r²SCAN+rVV10 predicts that one Ar atom on free-standing graphene with a Stone-Wales defect (remark: bonds of the sheet break open) has a ZPE correction to the energy of the transition state for passing through, relative to the free gas of 0.053 eV.